{"formula": "Ca4CuB3N6", "sg": "Im-3m", "xc": "r2SCAN+rVV10", "bulk modulus [GPa]": 105}
{"formula": "gadolinium titanium niobate", "sg": "P21/c", "xc": "r2SCAN", "bulk modulus [GPa]": 130}
{"formula": "La7PdTa7MoO32", "sg": "P1", "xc": "r2SCAN", "bulk modulus [GPa]": 135}
{"formula": "K2W3S4", "sg": "Pm-3m", "xc": "r2SCAN", "bulk modulus [GPa]": 30}
{"formula": "MnSn", "sg": "Pnma", "xc": "r2SCAN", "bulk modulus [GPa]": 56}
{"formula": "Th2As3S", "sg": "P21/m", "xc": "r2SCAN", "bulk modulus [GPa]": 102}
{"formula": "LiCaCu2Al2", "sg": "Cmmm", "xc": "PBEsol", "bulk modulus [GPa]": 59}
{"formula": "Ag2Hg2PdF18", "sg": "P-3", "xc": "r2SCAN", "bulk modulus [GPa]": 18}